Computed values

cubic scandium oxide (Ia-3), substitutional zirconium impurity at the scandium site paired with an oxygen vacancy, charge -1, on the Sc site with 6 O at 2.08 to 2.16 Å, atom: Sc with 5 O at 2.05 to 2.27 Å, 2.1 Å from the defect
functional: HSE06 ΔSCF on r2SCAN geometries
remark: such values missed their lab check, which had only other elements
Sc 2p BE shift referenced to the same crystallographic site in the pristine host: -2.61 eV
Sc 2p core-level binding energy shift relative to the average over Sc sites in the perfect crystal: -2.64 eV